Calculated properties

According to r2SCAN+rVV10, Pd$_\text{Ni}$ in Ni3Sn-type Ni$_{3}$In (1 in 18) (remark: doubtful) has a total spin magnetic moment of the cell of 4.732 μ_B.

According to r2SCAN+D3(BJ), I substituting for Te (site 3 of 3) in Ag3VTe4 (space group Pmn21) (1 in 16) has a total spin magnetic moment of the cell of 1.003 μ_B and a largest local spin magnetic moment μ$_{spin}$ of 1.703 μ_B.

According to PBEsol, neutral v$_\text{Al}$ in a sheet of AlOCl (24-atom cell) (remark: doubtful) has a total spin magnetic moment of the cell of 3 μ_B.

At the HSE06 level, neutral O$_\text{i}$ in MnCu$_{3}$Te$_{4}$ (space group #215) (32-atom cell) shows a total spin magnetic moment of the cell of 12.7 μ_B and a largest local spin magnetic moment μ$_{spin}$ of 4.169 μ_B.

At the HSE06+D3(BJ) level, Gd$_\text{Hf}$ in 1T-HfS$_{2}$ (space group #164) (1 in 9) (remark: doubtful) shows a total spin magnetic moment of the cell of 6.25 μ_B and a largest local spin magnetic moment μ$_{spin}$ of 6.963 μ_B.

According to r2SCAN+rVV10, Ge$_\text{Al}$ in YMnAlS$_{4}$ (space group #74) (1 in 4) (remark: not the ground state; doubtful: the moment doesn't fit the electron count, so bands are partly filled on this k-mesh) has a total spin magnetic moment of the cell of 19.32 μ_B and a largest local spin magnetic moment μ$_{spin}$ of 4.459 μ_B.

According to r2SCAN, H substituting for N (site 1 of 5) in Hf2TiV2N5 (space group R3m) (1 in 20) (remark: doubtful: the cells may be in different spin or electronic states, so their differences needn't come from the stated change) has a total spin magnetic moment of the cell of 14.61 μ_B.

According to r2SCAN+rVV10, Bi$_\text{Se}$ in CuAl$_{2}$AsSe$_{2}$ (space group #119) (1 in 10) has a total spin magnetic moment of the cell of 1 μ_B and a largest local spin magnetic moment μ$_{spin}$ of 0.224 μ_B.

According to BLYP, Sb substituting for Ir in ZnIrF6 (space group R-3) (1 in 4) has a total spin magnetic moment of the cell of 2 μ_B and a largest local spin magnetic moment μ$_{spin}$ of 0.460 μ_B.

At the HSE06 level, Au substituting for Ga (site 1 of 3) in Ga7Te10 (space group R32) (1 in 14) (remark: doubtful) shows a total spin magnetic moment of the cell of 1.999 μ_B.

At the r2SCAN+D3(BJ)-ATM level, Zr substituting for Ti (site 1 of 2) in Cu2Ti3O8 (space group C2/m) (1 in 6) (remark: not the ground state) shows a total spin magnetic moment of the cell of 4 μ_B and a largest local spin magnetic moment μ$_{spin}$ of 0.679 μ_B.

At the LDA level, a neutral As vacancy (site 2 of 2) in Hg2AsCl2 (space group C2/m) (40-atom cell) (remark: doubtful) shows a total spin magnetic moment of the cell of 0.106 μ_B and a largest local spin magnetic moment μ$_{spin}$ of 0.009 μ_B.